Simulation summary

Cs2PuCl6 (P-3m1, #164) by PET-OMat-S (machine-learned potential) -> enthalpy of formation -2.15 eV/atom [measured: formation enthalpy -466.9 kcal/mol (298 K, solution calorimetry)]